Computed values

When BiNbO$_{8}$Si$_{2}$ [I-4m2, No. 119] (+2.25% [001] uniaxial strain, lateral dimensions fixed) is calculated with PET-OMat-S (machine-learned potential), the energy relative to the unstrained structure is 7.544 meV atom⁻¹ and the uniaxial tensile stress (negative in compression) is 8.778 GPa. When cubic BaTiO3 [Pm-3m] (+2.4% biaxial strain in the (110) plane) is calculated with GGA-PBE, the energy relative to the unstrained structure is 15.12 meV atom⁻¹ and the mean in-plane stress (negative in compression) is 7.635 GPa.